Calculated properties

WO3 (amorphous, OH: 4.1 nm⁻², W native oxide model) vs SiO2 (amorphous, OH: 4.1 nm⁻²), initial uptake of bis(cyclopentadienyl)dihydridomolybdenum with no inhibitor, precursor pressure of 10 Pa / transition-state theory on rev-vdW-DF2//r2SCAN+rVV10 (no better than guessing on published processes) (remark: this method missed its lab check on sticking probabilities; first steps on ideal surfaces, not a film's selectivity; one patch of a glass that a learned potential made; the slab has a lower form; this approach missed its lab check on selectivity; uptake on SiO2 may be too high) / log₁₀ of the uptake-rate ratio of oxidized W to SiO2 at 350 °C 2.0